{"formula": "NbSe2", "case": "2D sheet, biaxial strain ε∥ = +2.4%", "xc": "DFT (LDA)", "WF [eV]": 5.9}